Within PBEsol, the (112̄0) facet of rhombohedral TiHfCN [R3m, no. 160] (4.7 Å film) is found to have a surface energy of 3.53 J/m².
The (100) facet of anti-Ruddlesden–Popper Ca₄As₂O (11.2 Å film) was studied in PBEsol, where its mean distance to the nearest neighbour equals 2.536 Å, its distance between the film's outermost nuclei equals 9.489 Å and its shortest distance between two atoms equals 2.250 Å.